Calculated properties

- Ni4Al (Imma), (001) surface, thickness t = 11.9 Å: HSE calculated band gap 0.0 eV
- LiFePb2O6 (R3), neutral Pb-on-Fe antisite, 40-atom cell: r²SCAN mean outward relaxation of the nearest neighbours around the defect 0.253 Å, maximum atomic displacement in the host lattice 0.328 Å
- B2 PdCu (Pm-3m), substitutional Pb on the Pd site, on 1 of 16 sublattice sites: SOGGA11 substitution energy E_sub -0.1 eV
- V2Pt2S3Se5 (Cm), substitutional Cl on the S site (site 2 of 3), on 1 of 6 sublattice sites: r²SCAN+rVV10 (remark: doubtful: it includes the strain energy of another functional's geometry) substitution energy E_sub 0.0 eV
- HfPt2Si2 (I4/mmm): HSE calculated band gap 0.0 eV
- Mo5Cr3N8 (P3m1): optB88-vdW (remark: doubtful: it includes the strain energy of another functional's geometry) enthalpy of formation -0.6 eV atom⁻¹
- Al6P5As (C222): HSEsol calculated widest DOS gap near the Fermi level EF 2.033 eV, calculated highest occupied to lowest unoccupied eigenvalue gap 2.033 eV
- HfSnO4 (Cmmm): HSEsol+SOC calculated widest DOS gap near the Fermi level EF 4.017 eV, calculated highest occupied to lowest unoccupied eigenvalue gap 4.017 eV